DFT results

Q: What does MS1 give for Bi6O8ICl (I4/mmm)?
A: The electron effective mass m* is 0.28 m_e.

Q: What does vdW-DF give for Al1 Cs1 H2 (Cmcm, orthorhombic) (remark: doubtful)?
A: The electron effective mass m* is 0.31 m_e.

Task: estimate the r²SCAN+D3(BJ) result for Pb1 Te2 Zn1 (P3m1, trigonal).
Answer: electron effective mass m* 0.10 m_e

Task: estimate the PBEsol result for Ba1 Cu1 Se3 Y1 (P21/m, monoclinic).
Answer: electron effective mass m* 0.47 m_e

Task: estimate the PBEsol result for Al3 As2 Sb1 (Pmn21, orthorhombic).
Answer: electron effective mass m* 0.33 m_e

Task: estimate the r2SCAN result for Sc2Zr2O7 (C2/m).
Answer: electron effective mass m* 0.85 m_e

Q: What does HSE06 give for F6 Fe1 Y1 (Fm-3m, cubic) (remark: doubtful)?
A: The electron effective mass m* is 4.53 m_e.

Task: estimate the PBEsol result for F6 K2 Li1 Rh1 (Fm-3m, cubic).
Answer: electron effective mass m* 2.66 m_e

Q: What does r²SCAN-L give for Ge2 S3 Te1 (C2, monoclinic)?
A: The electron effective mass m* is 0.70 m_e.

Q: What does HSE12 give for Cu2 Se3 Te1 (Cc, monoclinic)?
A: The electron effective mass m* is 0.45 m_e.

Q: What does PBEsol give for In2 Lu3 N10 Sc4 Y1 (C2, monoclinic) (remark: doubtful)?
A: The electron effective mass m* is 0.31 m_e.

Task: estimate the LDA result for K1 Li2 Rb1 Te2 (P4mm, tetragonal).
Answer: electron effective mass m* 0.23 m_e

Q: What does PBEsol give for Ag2 H1 P1 S4 (P1, triclinic) (remark: doubtful)?
A: The electron effective mass m* is 0.29 m_e.

Q: What does r²SCAN+rVV10 give for LaCrCl6 (Fm-3m) (remark: doubtful)?
A: The electron effective mass m* is 0.77 m_e.

Task: estimate the r2SCAN result for Ca1 O6 V2 (C2/c, monoclinic).
Answer: electron effective mass m* 2.52 m_e

Task: estimate the HSE12 result for Sn2SiGeS4Se4 (P-1).
Answer: electron effective mass m* 0.47 m_e